Calculated properties

Task: estimate the PBEsol+DMFT result for the (110) face of tetragonal VMoFe$_2$ (space group P4/mmm) (5.8 Å thin film).
Answer: highest long-lived on-site d-electron moment in the paramagnetic (PM) phase 0.576 Bohr magnetons, maximum instantaneous local moment of a d shell 1.968 Bohr magnetons and quasiparticle mass enhancement 1/Z 1.587